Simulation summary

NaHSe (P21/m, monoclinic) by BEEF-vdW => bulk modulus K 18 GPa
CaNiSi2 (Cmcm, orthorhombic) by RPA@r2SCAN => E_f -0.50 eV atom⁻¹
CdH12TeO9 (R3, rhombohedral) by MACE-MPA-0 (machine-learned potential) => lowest optical phonon frequency at Γ (imaginary shown as negative) 69.39 cm-1
wurtzite-stannite MgCu2SiS4, +0.75% isotropic strain within the (100) plane by CAM-B3LYP => calculated smallest direct gap 6.041 eV; vs observed: unstrained MgCu2SiS4 (orthorhombic, Pmn21): band gap 3.2 eV
kawazulite (Bi2Te2Se) by r2SCAN+D3(BJ) => cell volume per atom 32.9 Å^3/atom
ZrTiVN3 (P3m1, trigonal), -4.5% isotropic strain within the (11-20) plane by DFT (PBEsol) => cell volume per atom 9.3 Å^3/atom
RbAuS2 (Cmcm, orthorhombic) by DFT (PBEsol) => harmonic average of the effective mass of holes over crystal directions 1.116 m_0
Tl3AsO4 (P-43n, cubic) by DFT (PBEsol) => cell volume per atom 19.7 Å^3/atom
Sc7Ni2Te2 (Imm2, orthorhombic), +3% uniaxial strain parallel to [100] by AM05 => electronic density of states near the Fermi level (within about 0.4 eV) 1.015 states/eV per atom
Hf2NbCo9 (R-3m) by r2SCAN meta-GGA => ρ 11.05 g/cm³, average nearest-neighbor distance 2.419 Å, lattice parameter a 4.687 Å, unit-cell edge length c 23.22 Å, mean distance d_avg of the 20 nearest atoms from the Nb site 2.940 Å
ZrNi2Cd3 (P6/mmm, hexagonal), in the ZrNi2Zn3 lattice by r2SCAN meta-GGA => calculated band gap 0.00 eV
TaNb3As2N2 (Cm) by r2SCAN meta-GGA => mean distance d_avg of the 6 nearest atoms from the N site 2.300 Å
InGa3As3Sb (P3m1), on the lattice of InGa3P3Sb by DFT (PBEsol) => bulk modulus K 86 GPa
ScTiHf2Pd12 (I4/mmm) by r2SCAN meta-GGA => lattice parameter a 5.598 Å, unit-cell edge length c 15.82 Å, ρ 11.57 g/cm³, average nearest-neighbor distance 2.781 Å, d_min(Hf–first shell) 2.794 Å, maximum distance from Hf to its first-shell neighbors 2.817 Å
Rb2PdPtO4 (Amm2) by r2SCAN meta-GGA => cell volume per atom 21.5 Å^3/atom
Ti3Mo2Cu (P4/mmm) by r2SCAN meta-GGA => bulk modulus K 158 GPa
NbAu2Co (P4/mmm) by SevenNet-0 (machine-learned potential) (remark: doubtful: it relaxed to a cell whose proportions differ from the given one's by over 8%) => Hill shear modulus 39.42 GPa, VRH Young's modulus 111.2 GPa, C11 269.4 GPa, C12 202.5 GPa, C13 179.7 GPa, C33 229.2 GPa
CrGa2 (P6/mmm, hexagonal) by r2SCAN meta-GGA => lowest optical phonon frequency at Γ (imaginary shown as negative) 36.02 cm-1
Ru2CoAgAl6 (Amm2, orthorhombic) by r2SCAN+rVV10 => electronic density of states near the Fermi level (within about 0.2 eV) 0.353 states/eV per atom
ordered Zr0.25Ti0.75O2 (Pm, monoclinic), -1.2% uniaxial strain parallel to [010] by r2SCAN meta-GGA => harmonic average of the effective mass of holes over crystal directions 1.580 m_0, E(ε) − E(0) 1.951 meV per atom, tension-positive uniaxial stress -4.016 GPa
SrPtAl (P213, cubic) by r2SCAN meta-GGA => ρ 6.794 g/cm³, average nearest-neighbor distance 2.662 Å, lattice parameter a 6.715 Å, mean distance d_avg of the 3 nearest atoms from the Al site 2.436 Å
Co2CuIn4 (C2/m), on the lattice of Co2CuAl4 by HSE12s => calculated band gap 0.00 eV
ordered Sn0.5Si6.5Pb (P-42m, tetragonal) by r2SCAN meta-GGA => cell volume per atom 22.9 Å^3/atom
C7H3F2Sb (P21/m) by rVV10 => E_f -0.18 eV atom⁻¹
Nb17O47 (P2/m, monoclinic), in the W17O47 lattice by DFT (PBEsol) => calculated band gap 0.00 eV
LaY2O4 (Cmcm), +1.5% biaxial strain in the (001) plane by r2SCAN meta-GGA => calculated band gap 0.00 eV
Co3Ni2Si5 (P4/mmm, tetragonal) by HSE06 hybrid DFT => calculated band gap 0.00 eV
PbHgS2 (P4/mmm) by BEEF-vdW => lowest optical phonon frequency at Γ (imaginary shown as negative) 19.84 cm-1
Rb3KZn2Pb2 (Pm, monoclinic), in the Rb3KCd2Pb2 lattice by HSEsol => calculated smallest direct gap 0.652 eV
InTe (Pm-3m), at 1.5 GPa by SCAN => electronic density of states near the Fermi level (within about 0.2 eV) 0.602 states/eV per atom, average electron speed at the Fermi level 7.860 10⁵ m/s
TlPbI3 (Pnma, orthorhombic) by PET-MAD-S 1.6 (machine-learned potential) => lowest optical phonon frequency at Γ (imaginary shown as negative) 12.19 cm-1
Sn2CdS3 (Cmmm, orthorhombic), ordered Amm2 structure by OFR2 => calculated band gap 0.00 eV